InGaAl2O6 in No. 8 was studied in r2SCAN, where its r2SCAN high-frequency relative permittivity equals 3.43.

Within r²SCANh, CaMg15W8O40 in Cm is found to have a calculated E_g^SOC of 3.74 eV, a ρ of 5.40 g/cm^3 and an E_hull (compound itself excluded from the hull) of 86 meV/atom.

Sc10NS13 in No. 6 (without spin polarization) was studied in r2SCAN, where its volume per atom equals 19 Å³ per atom.

Within PBEsol, MoZn7 in No. 225 is found to have an enthalpy of formation of 0.0 eV per atom.

Within HSE06, BaSnS3 in P212121 is found to have an enthalpy of formation of -1.2 eV per atom.

ZnGeAsP in Cc was studied in DD-r²SCANH with spin-orbit coupling, where its energy by which the lowest direct gap exceeds the band gap with the DD-r2SCANH functional equals 0.09 eV.

YSb3S6 in No. 11 was studied in r²SCAN+rVV10, where its volume per atom equals 24 Å³ per atom.

Sr2HgSe3 in No. 9 was studied in r²SCAN+rVV10, where its enthalpy of formation equals -1.6 eV per atom.